Calculated properties

When GaCu2BaGe (I-4m2, #119) is calculated with DFT (PBEsol), the lowest ω_opt(Γ) (< 0 if imaginary) is 83.84 cm⁻¹.
When auricupride (Cu3Au) is calculated with HISS, the lowest ω_opt(Γ) (< 0 if imaginary) is 125.4 cm⁻¹.